DFT results

Within r2SCAN ΔSCF, a Be–F defect pair (Be_Ga–F_N) in wurtzite gallium nitride in P63mc (charge +1, atom: F with 3 Ga at 2.10 to 2.15 Å and 1 Be at 2.60 Å, part of the defect) (remark: such values missed their lab check, which had only other elements) is found to have a F 1s BE shift referenced to the fluorine-on-nitrogen defect with charge +2 of -0.55 eV, an initial-state F 1s binding-energy shift with respect to the F_N defect with charge +2 of -0.71 eV and a final-state contribution to the F 1s core-level shift relative to F on the N site in charge state +2 of 0.16 eV. An F atom (bonded to Cl, and to Hf of the surface; F-Cl 1.85 Å, F-surface Hf 2.29 Å) of intact adsorbed ClF3 on clean monoclinic HfO2(-111) slab (areal coverage of 0.76 per square nanometer) was studied in r2SCAN ΔSCF on r2SCAN+rVV10 geometries (remark: not checked against measurements; at best metastable, as a reacted form is lower; less sure, as electrons probably drifted into a level that the hole pulls down), where its F 1s core-level shift relative to F bonded to Cl in gas-phase ClF3 (heavy-atom neighbor at 1.71 Å) equals -2.04 eV and its final-state (screening) part of the F 1s shift (relative to F bonded to Cl in gaseous ClF3, 1.71 Å from its heavy neighbour) equals -2.45 eV.